Computed values

With r2SCAN meta-GGA, we obtain for Cs$_3$PS$_3$ (R3m) (uniaxial [1$\bar{1}$00] strain of +1.5%, laterally clamped) a mean distance to the nearest neighbour of 2.702 Å, a shortest distance from Cs to its first shell of neighbours of 3.462 Å and a longest distance from Cs to its first shell of neighbours of 4.456 Å.

Calculations on Ag$_2$InAlS$_2$Se$_2$ (C2) with DFT (PBEsol) yield a volume of 24 Å³/atom.

Calculations on Mo$_2$RuAl (Immm) with MS2 yield a density of states within about 0.2 eV of the Fermi level of 0.456 states/eV per atom and a mean Fermi velocity of 4.989 10⁵ m/s.

With HSE06 hybrid DFT, we obtain for ordered In$_{0.5}$Al$_{0.5}$N (R$\bar{3}$m) (under an applied pressure of 6 GPa) a theoretical band gap of 3.4 eV. Experimentally, In0.5Al0.5N (alloy, wurtzite, P63mc) has an optical gap of 2.56 eV (film, sputtered on sapphire, degenerate n-type 10^20-10^21 cm-3, Burstein-Moss shifted).

With HISS, we obtain for RbYSTe (R3m) an elastic Debye temperature of 242.2 K.

Calculations on CsLiHgF$_6$ (P3m1) with r2SCAN meta-GGA (remark: doubtful: the average over energy may be far from the value at the Fermi level itself, and can even change the other way) yield a density of states within about 0.2 eV of the Fermi level of 0.871 states/eV per atom.

With HSE06 hybrid DFT, we obtain for Sn$_3$NO$_4$F$_3$ (R3) (remark: doubtful: two programs disagree under PBEsol) a volume of 19 Å³/atom.

With DFT-LDA, we obtain for ZrNbVN$_3$ (Cm) a theoretical band gap of 0.0 eV.

With rVV10, we obtain for TiZrSnS6 (Cm) (+1.6% biaxial strain in the (001) plane, other dimensions held) an energy relative to the unstrained cell of 3.518 meV/atom and a mean in-plane stress, positive in tension of 1.498 GPa.

With r2SCAN meta-GGA, we obtain for CaYSeS (R3m) (shear strain of +3.6% between the [0001] and [1$\bar{1}$00] directions) a theoretical band gap of 0.0 eV.

Calculations on MgGaAsO (Pca2$_1$) with DFT (PBEsol) yield a volume of 17 Å³/atom.

With HSE06 hybrid DFT, we obtain for ordered Cs$_{0.25}$K$_{0.75}$Cl (Cmmm) an energy of formation of -2.0 eV/atom.

Calculations on YZrNb$_2$Ge$_2$ (P4mm) with r2SCAN meta-GGA yield a resistivity from phonons at 300 K (in the basal plane) of 36.14 μΩ cm, a resistivity from phonons at 300 K (along c) of 50.73 μΩ cm, an electron-phonon coupling constant λ of 0.397 and an electrons' mean free path at 300 K of 4.278 nm.

With DFT (PBEsol), we obtain for SrCuAg (P$\bar{6}$m2) (remark: without LO-TO splitting) a top optical phonon of 171 cm-1.

With r2SCAN meta-GGA, we obtain for FeIr$_2$Mg$_3$ (P4/mmm) (remark: not the ground state) a density of 9.377 g/cm³, a mean distance to the nearest neighbour of 2.658 Å, a lattice constant a of 3.206 Å, a lattice constant c of 8.843 Å and a mean distance from the Mg site to its first shell of neighbours of 2.849 Å.

With DFT-LDA, we obtain for CaTiF6 (Fm-3m) (+2% uniaxial strain along [110]) an energy relative to the unstrained cell of 0.543 meV/atom and a uniaxial stress, positive in tension of 0.639 GPa.

With DFT-LDA, we obtain for Ge$_2$SiC (Pmm2) (-1.5% (001) biaxial strain) a density of states within about 0.2 eV of the Fermi level of 0.233 states/eV per atom and a mean Fermi velocity of 9.140 10⁵ m/s.

Calculations on CoPdCu$_2$N (P4/mmm) with r2SCAN+SOC yield a largest spin moment on one atom of 1.635 μB and a largest orbital moment on one atom, in size of 0.107 μB.

With LAK, we obtain for ordered NbMo$_{2.5}$W$_{0.5}$ (I4/mmm) a density of states within about 0.4 eV of the Fermi level of 0.467 states/eV per atom.

Calculations on K$_6$OTe$_2$ (Fm$\bar{3}$m) with DFT (PBEsol) yield a volume of 33 Å³/atom.

With DFT (PBEsol), we obtain for SrLuO$_4$ (Cm) a bulk modulus of 91 GPa.

Calculations on Cr$_2$Ni$_3$AuPd$_2$ (Fmmm) with BEEF-vdW yield a volume of 14 Å³/atom.

With DFT (PBEsol), we obtain for Sr$_3$Ag$_2$Cu$_2$P$_4$ (P$\bar{3}$m1) a density of 5.296 g/cm³, a mean distance to the nearest neighbour of 2.544 Å, a lattice constant a of 4.166 Å, a lattice constant c of 15.22 Å and a mean distance from the Cu site to its 4 nearest neighbours of 2.415 Å.

Calculations on Sn$_3$SeS$_5$ (P3m1) (-0.75% (0001) biaxial strain) with PET-MAD-S 1.6+D3(BJ) (machine-learned potential) (remark: without LO-TO splitting) yield a top optical phonon of 371 cm-1.